Computed values

Crystal; Symmetry; Method; Result
tetragonal BaAgPb3; No. 107; LDA; magnetization M 0.00 μB/atom
LaNiIrAl5; Imm2; r²SCAN; "phonon-limited electrical resistivity at 300 K in the lowest-resistivity direction 13.09 μΩ·cm; ratio of the resistivity along the least conductive direction to that along the most conductive 1.80; phonon-limited resistivity at 77 K from the Ziman formula (r2SCAN) 2.53 μΩ·cm; phonon-limited (1/ρ)(dρ/dT) at T = 300 K from r2SCAN 0.371 % per K; Drude relaxation time at 300 K (r2SCAN) 14.1 fs; ħω_p (r²SCAN) 4.50 eV"